Computed values

When CaIr2GaSi in P4/nmm, #129 is calculated with PBEsol, the theoretical bandgap is 0.0 eV.